Calculated properties

Q: What does HSE12s give for the (110) surface of MnPdGa2 in P4/mmm (5.9 Å film)?
A: The calculated band gap is 0.00 eV.

Task: estimate the PBEsol result for the point defect Ge_Cu[0] in SrCuGe in P6₃/mmc, no. 194 (calculated in a cell of 24 atoms).
Answer: density of electronic states g(E) within roughly 0.4 eV on either side of the Fermi level 0.467 states/eV per atom

Task: estimate the PBEsol result for BaCaTe4 in P4/nbm.
Answer: K0 37 GPa

Q: What does PBEsol give for a (11-20)-oriented slab of BaPdAs (≈9 Å thick, Pd → Ni substitution at the outermost Pd sites)?
A: The average nearest-neighbor distance is 2.610 Å, the out-of-plane distance between the outermost atoms is 6.498 Å and the distance from a substituted site to the nearest host atom in the film is 2.241 Å.

Task: estimate the r²SCAN result for the point defect Cd_In (site 1 of 2) in In₂Al₄N₃P₃ in P1, no. 1 (site fraction 1/4).
Answer: lattice parameter along the a axis 3.454 Å, lattice constant b 6.149 Å, length of lattice vector c 9.360 Å, avg. dopant–NN distance (4 neighbors) 2.366 Å and per-atom volume change ΔV/V0 -1.638 %

Task: estimate the r²SCAN result for BaMg6Au4 in P-6m2.
Answer: density of electronic states g(E) within roughly 0.4 eV on either side of the Fermi level 0.465 states/eV per atom

Q: What does HSE06 give for a (100) slab of perovskite YGaO₃ (film thickness 11.1 Å)?
A: The surface energy σ is 1.29 J/m^2.

Q: What does HSE12 give for a (001) slab of Co₂Pd₃Ni₄ in C2/m, no. 12 (film thickness 11.0 Å)?
A: The density of electronic states g(E) within roughly 0.2 eV on either side of the Fermi level is 0.242 states/eV per atom, the electron spin polarization in an energy window around EF is -13.13 % and the maximum spin magnetic moment on a single atom is 2.519 Bohr magnetons.

Task: estimate the HSE06 result for BaInAgSSe₂ in Cmcm, no. 63.
Answer: calculated band gap 0.99 eV

Q: What does HISS give for the (10-10) surface of RbKNaSb in P-3m1 (9.7 Å film)?
A: The ionization potential (IP) is 2.54 eV.

Task: estimate the r²SCAN+D3(BJ)-ATM result for the point defect Va_Ti[0] in TiAlNb₂C₄ in P-1, no. 2 (32-atom cell, chemical potentials of the pure elements).
Answer: formation enthalpy 7.85 eV

Task: estimate the PET-MAD-S 1.6 (machine-learned potential) result for a (101) slab of BaIr₂As₂ in I4/mmm, no. 139 (film thickness 15.4 Å).
Answer: surface energy σ 0.89 J/m^2

Q: What does DSH give for the point defect Mo_Pt (site 3 of 3) in platinum(II) sulfide in P4₂/m, no. 84 (site fraction 1/16) (remark: doubtful)?
A: The calculated largest energy gap near the Fermi level is 0.530 eV.
In the lab, undoped PtS (P42/mmc) shows an optical gap of 0.8 eV (300 K, direct).

Task: estimate the PBEsol+D3(BJ) result for the point defect Ag_Mg in inverse spinel magnesium indium oxide in Imma, no. 74 (site fraction 1/4) (remark: doubtful).
Answer: total magnetic moment per cell 0.111 Bohr magnetons and maximum spin magnetic moment on a single atom 0.050 Bohr magnetons

Task: estimate the r²SCAN result for As substituting for S in a sheet of HfZr2S3Se3 (1 in 12).
Answer: lattice parameter along the a axis 6.456 Å, out-of-plane distance between the outermost atoms 3.247 Å, avg. dopant–NN distance (3 neighbors) 2.638 Å and relative change in area per atom -0.525 %

Q: What does r²SCAN give for a neutral Au interstitial in ScAuO3 in Cmmm (30-atom cell)?
A: The maximum host-atom displacement is 1.254 Å.

Q: What does BEEF-vdW give for the point defect Hᵢ[0] in ordered Hf₀.₅Zr₁.₅N in Cmmm, no. 65 (calculated in a cell of 24 atoms)?
A: The density of electronic states g(E) within roughly 0.4 eV on either side of the Fermi level is 0.440 states/eV per atom.

Q: What does r²SCAN give for the point defect Seᵢ[0] in Sc₄As₃Se in Pm-3m, no. 221 (calculated in a cell of 32 atoms)?
A: The maximum host-atom displacement is 0.389 Å.

Task: estimate the r²SCAN result for a (101)-oriented slab of V₅W₄Ru (≈9-Å-thick layer, film plane {510} in the underlying cubic frame, outermost V exchanged for Nb).
Answer: density of electronic states g(E) within roughly 0.2 eV on either side of the Fermi level 0.853 states/eV per atom

Q: What does MVS give for Sc5CN4 in I4/m?
A: The calculated band gap is 0.00 eV.

Q: What does PET-OMat-S (machine-learned potential) give for the point defect In_Sn in ScPt₉Sn₂ in P4/mmm, no. 123 (site fraction 1/4)?
A: The substitution energy E_sub is -0.07 eV.

Q: What does r²SCAN give for a neutral Cs vacancy (site 1 of 2) in Cs2AcLaS4 in P2/m (32-atom cell)?
A: The total magnetic moment per cell is 0.994 Bohr magnetons and the maximum spin magnetic moment on a single atom is 0.084 Bohr magnetons.

Q: What does rev-vdW-DF2 give for a (100) film of Ba2Cu2O3 (about 13 Å thick (on the ordered crystal's own axes), with Pb for the outermost Ba)?
A: The ionization potential (IP) is 4.61 eV.

Task: estimate the r²SCAN result for ZrTiCu in I4mm.
Answer: heat of formation -0.12 eV per atom

Task: estimate the r²SCAN result for a (11-20) slab of MgCd₂ZnSe₄ in P3m1, no. 156 (film thickness 10.5 Å).
Answer: electron affinity 3.90 eV

Task: estimate the LAK result for Sb substituting for Sn (site 1 of 2) in SnGe in P-4m2 (1 in 16).
Answer: density of electronic states g(E) within roughly 0.4 eV on either side of the Fermi level 0.145 states/eV per atom

Q: What does HISS give for a (100) slab of α-thorium tetrachloride (film thickness 9.7 Å)?
A: The electron affinity is 3.46 eV.

Task: estimate the r²SCAN result for a (111) slab of CrRh₃ in Pm-3m, no. 221 (film thickness 6.5 Å).
Answer: surface energy σ 2.19 J/m^2

Q: What does r²SCAN+rVV10 give for Be substituting for B in SrYBS4 in P21/m (1 in 4)?
A: The substitution energy E_sub is -0.23 eV.

Q: What does HSE06 give for the (010) surface of Ba6O5F in C2/m (17.4 Å film)?
A: The work function Φ is 2.43 eV.

Task: estimate the HSE06 result for RbHg in P-1, no. 2.
Answer: density of electronic states g(E) within roughly 0.4 eV on either side of the Fermi level 0.482 states/eV per atom

Task: estimate the PBEsol result for a neutral N interstitial in TiW3N4 in Imm2 (32-atom cell).
Answer: density of electronic states g(E) within roughly 0.4 eV on either side of the Fermi level 0.338 states/eV per atom